At the r2SCAN level, an ordered alloy with boron at a site fraction x = 1/32 on the silicon sublattice of silicon [Fd-3m, #227] (neutral Si31B supercell, space group I-43m, (111)[11-2] shear, all other stress components relaxed) shows an ε_⊥ (normal to the slip plane) at shear strain γ = 21% of -0.2 %, an ε_⊥ (normal to the slip plane) at shear strain γ = 24.5% of -0.3 %, an ε_⊥ (normal to the slip plane) at shear strain γ = 28% of -0.4 %, an ε_⊥ (normal to the slip plane) at shear strain γ = 31.5% of -0.7 % and an ε_⊥ (normal to the slip plane) at shear strain γ = 35% of -0.9 %.